DFT results

a 3-layer stack of H-MoTe2 in AbA BcB AbA stacking (stacking read from the bottom up, capitals denote anions, electrostatically doped in a symmetric double-gate geometry, carrier temperature 300 K, ions clamped) was studied in r2SCAN+rVV10 (remark: not checked against measurements; rough if the carriers fill a light pocket), where its Fermi level minus the valence band maximum with 3×10¹³ holes per cm² equals -10 meV, its Fermi level minus the valence band maximum with 1×10¹³ holes per cm² equals 20 meV, its Fermi level minus the valence band maximum with 0.3×10¹³ holes per cm² equals 54 meV, its Fermi level minus the conduction band minimum with 0.3×10¹³ electrons per cm² equals -86 meV, its Fermi level minus the conduction band minimum with 1×10¹³ electrons per cm² equals -52 meV and its Fermi level minus the conduction band minimum with 3×10¹³ electrons per cm² equals -14 meV.